{"compound": "H3PO4-induced Mo–N bond rupture in the oxidized molybdenum nitride surface model MoO2(OH)-NHMoO2OH under aqueous conditions", "system": "3 extra explicit H2O, [etchant] = 1 M, incoming ligand coordinates to the metal first", "method": "ωB97M-V/SMD//B3LYP-D4", "remark": "this method missed its lab check; no saddle was found, so a constrained structure stands in for it; includes the metal's uptake of water; the metal may hold too few waters; forms with a further bridge, which can be much lower, were left out", "ΔE(TS3, Mo–N cleavage) relative to isolated reactants [kJ mol⁻¹]": -93.5}
{"compound": "cleavage of the Ti-O bond in Ti(OH)3-OSi(OH)3 (a model cluster for Ti silicate) by aqueous HCl", "system": "explicit solvation by 3 extra waters, 1 molar etchant in preassociated form, bond from metal to entering group formed first", "method": "ωB97M-V/SMD//B3LYP-D4", "remark": "this method missed its lab check; the vibrations don't confirm a saddle; includes the metal's uptake of water; the metal may hold too few waters; forms with a further bridge, which can be much lower, were left out", "ΔE(TS3, Ti–O cleavage) relative to isolated reactants [kJ mol⁻¹]": -77.0}
{"compound": "Si-Ge bond breaking by F⁻(aq) in SiGe modeled as a SiH2F-GeH3 cluster", "system": "3 additional explicit water molecules, 1 M etchant, associative mechanism", "method": "ωB97M-V/SMD//B3LYP-D4", "remark": "this method missed its lab check; no saddle was found, so a constrained structure stands in for it", "electronic energy of the third transition state (formation of the Si–O bond) with respect to the isolated reactants [kJ mol⁻¹]": -25.3}